TaMoN (No. 129); WC; density of states within about 0.4 eV of the Fermi energy 0.282 states/eV per atom
α-trisilicon tetranitride, substitutional In impurity at the Si site (site 2 of 2), substituted fraction x = 1/12; r2SCAN+rVV10; total magnetization of the cell 1 Bohr magnetons; maximum local spin moment 0.219 Bohr magnetons
Zn2AlNO2 (No. 36), substitutional Ga impurity at the Al site, substituted fraction x = 1/6; r²SCAN; calculated width of the largest electronic gap close to E_F 2.175 eV; calculated HOMO-LUMO gap 2.175 eV
Nb2CN (No. 44); r²SCAN; calculated electronic band gap 0.0 eV
zinc-blende boron monophosphide (No. 216); r2SCANh; optical transition energy (median) 6.931 eV
SiSn(10-10) (No. 164), film thickness: 7.3 Å, termination: H; PBEsol; calculated direct gap E_g,dir 0.960 eV
CrMnPd6 (No. 123), substitutional Sb impurity at the Cr site, substituted fraction x = 1/4; r²SCAN; substitution energy E_sub -1.3 eV
caesium hexachloroniobate(V) (No. 166), substitutional Hf impurity at the Nb site, substituted fraction x = 1/4; r2SCAN0; calculated width of the largest electronic gap close to E_F 3.037 eV; calculated HOMO-LUMO gap 1.026 eV; total magnetization of the cell 1 Bohr magnetons; maximum local spin moment 0.123 Bohr magnetons